Calculated properties

amorphous 54Al2O3-46Ta2O5 (mol%) | r2SCAN with HSE06's shift (remark: a learned potential made the glass) | calculated Tauc gap: 4.985 eV | refractive index at 633 nm: 1.895
amorphous Sb41Se59 | r2SCAN with HSE06's shift (remark: a learned potential made the glass; this method failed a lab check: Tauc gap, between like materials) | calculated Tauc gap: 1.351 eV
amorphous Sn14Se86 | r2SCAN with HSE06's shift (remark: a learned potential made the glass; this method failed a lab check: Tauc gap, between like materials) | calculated Tauc gap: 1.198 eV
amorphous 39.9Y2O3-60.1ZrO2 (mol%) | r2SCAN with HSE06's shift (remark: a learned potential made the glass) | calculated Tauc gap: 5.306 eV | refractive index at 633 nm: 2.068
amorphous Ge20Ag6Te74 | r2SCAN with HSE06's shift (remark: a learned potential made the glass; this method failed a lab check: Tauc gap, between like materials) | calculated Tauc gap: 0.455 eV
amorphous Ge27In19Te54 | r2SCAN with HSE06's shift (remark: a learned potential made the glass; this method failed a lab check: Tauc gap, between like materials) | calculated Tauc gap: 0.512 eV
amorphous 86.4SiO2-13.6K2O (mol%) | r2SCAN with HSE06's shift (remark: a learned potential made the glass) | calculated Tauc gap: 6.438 eV | refractive index at 633 nm: 1.465
amorphous Al51Ti40Mg9 oxide | r2SCAN with HSE06's shift (remark: a learned potential made the glass) | calculated Tauc gap: 4.375 eV | refractive index at 633 nm: 1.984